First-principles data

| compound | symmetry | theory | real part of the relative permittivity at 633 nm | imaginary relative permittivity (2nk) at 633 nm |
|---|---|---|---|---|
| Ba3Mg4Ga4 | No. 71 | r2SCAN | 0.55 | 24 |
| Sr3Ni4Ge4 | Immm | r2SCAN | -3.5 | 9.9 |